Calculated properties

PET-OMat-S+D3(BJ) (machine-learned potential) run on rhombohedral Al₂NP (R3m) finished: V/N = 14.8 A^3/atom